DFT results

According to DFT-LDA, CS2 [Cmce] (at 0.5 GPa) (remark: doubtful: it relaxed to a cell whose proportions differ from the given one's by over 8%) has a cell volume per atom of 21 Å³ per atom.
According to DFT-LDA, NiLa2P [Pnma] has a density of states within about 0.4 eV of the Fermi energy of 0.776 states/eV per atom.
According to DFT (PBEsol), NbFePb2O6 [Fm-3m] (remark: not the ground state) has a density of states within about 0.2 eV of the Fermi energy of 0.200 states/eV per atom, a spin polarization near the Fermi level of 12.45 % and a largest on-site spin moment of 3.894 μ_B. Measurements on PbFe0.5Nb0.5O3 (alloy, rhombohedral perovskite, R3) find an ordered moment of 0.8 μB (polycrystal, for Fe, 77 K, neutron diffraction).
According to DFT (PBEsol), PbCaGe2O6 [Fm-3m] has a ΔE_f of -1.9 eV atom⁻¹.
At the DFT (PBEsol) level, VSr2S4 [I4/mmm] shows a density of states within about 0.2 eV of the Fermi energy of 0.399 states/eV per atom, a spin polarization near the Fermi level of 72.32 % and a largest on-site spin moment of 0.600 μ_B.
According to SevenNet-0 (machine-learned potential), AuAgPd8 [P2/m] has a lowest zone-centre optic mode frequency (negative when imaginary) of 41.92 cm-1.
At the DFT-LDA level, Sc2GeTe4 [Fd-3m] shows a ΔE_f of -0.8 eV atom⁻¹.
At the mBEEF level, CClN [Pmmn] shows a calculated band gap of 6.6 eV.